Computed values

Crystal, Symmetry, System, Theory, Remark, ΔE_sub [eV]
Sn2PtS6, P-3m1, "Cl on the S site (ClS) (site 1 of 3), on 1 of 24 sublattice sites", SevenNet-l3i5+D3(BJ) (machine-learned potential), -, 0.16
LiCdC12, P6/mmm, "Pb on the Cd site (PbCd), on 1 of 4 sublattice sites", MACE-MPA-0 (machine-learned potential), -, 2.58
LaNiBN, P4/nmm, "Fe on the Ni site (FeNi), on 1 of 8 sublattice sites", r2SCAN, doubtful: it includes the strain energy of another functional's geometry, 0.61
Zr3VC4, Pm-3m, "Ta on the vanadium site (Ta_V), on 1 of 4 sublattice sites", TPSS, doubtful: it includes the strain energy of another functional's geometry, -1.59
SnSi5, P3m1, "As on the Sn site (AsSn), on 1 of 4 sublattice sites", PBEsol, -, -0.17
rutile-type SiO2, -, "B on the Si site (BSi), on 1 of 8 sublattice sites", MACE-MPA-0 (machine-learned potential), -, 4.21
AuCuSb2, P-3m1, "Co on the Cu site (CoCu), on 1 of 9 sublattice sites", PBEsol, -, -0.42
AgCu7O4, P2/m, "P substituting for O (4-fold site), 1 in 8", PBEsol, -, 2.17
Cd3Zn3S4Se2, P3m1, "Al on the Cd site (AlCd) (site 2 of 3), on 1 of 9 sublattice sites", MACE-MPA-0 (machine-learned potential), -, -0.54
rutile GeO2, P42/mnm, "Al substituting for Ge, 1 in 8", PET-MAD-S 1.6 (machine-learned potential), -, -2.00
K2PdCl4, P4/mmm, "Sr on the K site (SrK), on 1 of 8 sublattice sites", r2SCAN, -, -1.93
NiCuAl3, P-3m1, "Au on the Cu site (AuCu), on 1 of 6 sublattice sites", r2SCAN, -, -0.17
BaB6, Pm-3m, "Sr on the Ba site (SrBa), on 1 of 4 sublattice sites", r2SCAN, -, -0.09
SnTiS4, P-3m1, "In substituting for Ti, 1 in 4", r2SCAN+D3(BJ), -, 3.69
h-BaTiO3, -, "In on the Ti site (InTi) (site 2 of 2), on 1 of 6 sublattice sites", PBEsol, doubtful: it includes the strain energy of another functional's geometry, 6.55
ordered Mg0.75Zn0.25O, P2/m, "Ga on the Zn site (GaZn), on 1 of 4 sublattice sites", r2SCAN, -, 1.87
MgSeO, R3, "N substituting for O (site 2 of 2), 1 in 8", MACE-MPA-0 (machine-learned potential), -, 3.28
NbSiAs, P4/nmm, "vanadium on the Nb site, on 1 of 8 sublattice sites", PET-OMat-S (machine-learned potential), -, 0.64
Si2GeSn, P-4m2, "Ga substituting for Sn, under +2% of biaxial strain in the (001) plane, 1 in 8", LDA, doubtful: it includes the strain energy of another functional's geometry, 0.01
VIr3, I4/mmm, "Ag on the Ir site (Ag_Ir) (site 2 of 2), on 1 of 24 sublattice sites", PBEsol, -, 1.51
ordered Sn0.125Ge0.625Si0.25, P3m1, "As on the Sn site (AsSn), on 1 of 4 sublattice sites", rev-vdW-DF2, -, 0.10
Si4CGe3, R3m, "Co on the Si site (CoSi) (next to 1 C), on 1 of 16 sublattice sites", revTPSS, doubtful: it includes the strain energy of another functional's geometry, 1.34
CdTe, -, "Ga on the Cd site (GaCd), on 1 of 16 sublattice sites", LDA, doubtful: it includes the strain energy of another functional's geometry, 0.98
CoSbS, P213, "Cl on the S site (ClS), on 1 of 16 sublattice sites", SevenNet-l3i5 (machine-learned potential), -, 0.74
ordered Cd0.25Zn0.75O, P3m1, "P on the O site (PO) (site 2 of 4), on 1 of 16 sublattice sites", PBE+D3, doubtful: it includes the strain energy of another functional's geometry, 4.10
WGeSi, C2/m, "Sb on the Ge site (SbGe), on 1 of 12 sublattice sites", SevenNet-l3i5 (machine-learned potential), -, 1.45
Pb6SSe3Te2, P3m1, "Sb on the Pb site (SbPb) (site 6 of 6), on 1 of 18 sublattice sites", r2SCAN+rVV10, -, 1.78
K2TaNbO6, R3m, "Zr substituting for Nb, 1 in 4", PBE, -, 0.24
Si5Ge3, P-43m, "Sb substituting for Si (next to 4 Si), 1 in 40", r2SCAN, -, 1.06
Cd2TiSnO6, R3, "In on the Cd site (InCd) (site 1 of 2), on 1 of 8 sublattice sites", LDA, doubtful: it includes the strain energy of another functional's geometry, -0.07
Ti6BSn2, P-62m, "Al substituting for Sn, 1 in 6", LDA, doubtful: it includes the strain energy of another functional's geometry, 0.59
rhombohedral perovskite BiAlO3, -, "Ge on the Bi site (GeBi), on 1 of 8 sublattice sites", MACE-MPA-0 (machine-learned potential), -, 0.51